r²SCAN+rVV10 run on p(2×2)-O/Ir(111) (0.25 ML, fcc hollow), surface Ir atom (bonded to O and 9 Ir, and to Zn of the adsorbate; 1.2 Å below the adsorbate-free surface's top heavy atom; one of 3 alike) beside reacted ZnMe2 (split into CH3Zn (on Ir) and CH3 (on Ir)), adsorbate coverage of 0.98 per nm² (remark: other products may be lower) finished: bond length Ir-O = 2.05 Å, shortest bond length Ir-Ir = 2.65 Å, longest bond length Ir-Ir = 2.81 Å, bond length Ir-Zn (to the adsorbate) = 2.65 Å